DFT results

## α-cristobalite SiO<sub>2</sub>(101) with a single-silanol density of 4.9 nm⁻², gain peak (mostly the umbrella of CH3 bonded to N) in the infrared difference spectrum (after less before, reacting groups only, field normal to the surface, 20 cm-1 line width) of the step O-H* + Mo(NMe2)4 → O-Mo(NMe2)3* + HNMe2, cell area 1.6 nm²
r2SCAN+rVV10 results
remark: such values missed their lab check in r2SCAN+rVV10; the product may have lower forms
harmonic vibrational wavenumber ν̃: 1439 1/cm